Simulation summary

Fe$_2$Sr$_2$NaN$_3$ in C2/c, ε_[100] = -3%, uniaxial by r²SCAN => a-axis lattice constant 6.308 Å, cell parameter along the b axis 11.47 Å, cell parameter along the c axis 7.153 Å, theoretical density 4.516 g/cc, ⟨d$_{NN}$⟩ 2.113 Å, min. Fe–1NN distance 1.861 Å
HfTaGe in I4/mmm by GGA-PBEsol => ΔH$_f$ -0.62 eV per atom